{"compound": "Pb₂SnS₂Te", "space_group": "#156", "method": "DFT-r2SCAN", "harmonic mean of the directional hole effective masses [m0]": 0.139}
{"compound": "Sr-Cu compound SrCu", "space_group": "#166", "method": "DFT-r2SCAN", "mean density of states in a window of roughly ±0.2 eV centred on EF [states/eV per atom]": 0.544, "unscreened plasma energy averaged over polarisation directions [eV]": 3.963, "in-plane Drude plasma frequency [eV]": 3.940, "c-axis Drude plasma frequency [eV]": 4.008, "orientationally averaged ρλ figure of merit [10⁻¹⁶ Ω m²]": 19.90, "basal-plane ρλ [10⁻¹⁶ Ω m²]": 20.24}
{"compound": "YScAg3", "space_group": "Cmcm", "method": "r2SCAN-L", "calculated electronic band gap [eV]": 0.00}
{"compound": "Zr-Nb-V compound ZrNbV₄", "space_group": "#216", "system": "-1% uniaxial deformation along [111]", "method": "PET-OMAD-S (machine-learned potential)", "mean atomic volume [Å^3/atom]": 15.3}
{"compound": "Sc-Hf-Al-Rh compound Sc₃HfAl₂Rh₆", "space_group": "#71", "method": "DFT-r2SCAN", "ΔHf [eV/atom]": -1.10}
{"compound": "ordered SnS₀.₅Te₀.₅", "space_group": "#166", "system": "at the lattice parameters of Pb₂STe", "method": "PET-OMAD-S (machine-learned potential)", "minimum optical phonon frequency ω_min at the Γ point (imaginary modes negative) [cm⁻¹]": -71.27}
{"compound": "AsTeCl", "space_group": "#186", "method": "rev-vdW-DF2", "C13 [GPa]": 15.64, "C33 [GPa]": 35.57, "C44 [GPa]": 13.91, "VRH Poisson's ratio": 0.249}
{"compound": "Rb-K-Bi compound RbK₂Bi", "space_group": "#225", "method": "DFT-HSE06", "calculated electronic band gap [eV]": 0.68}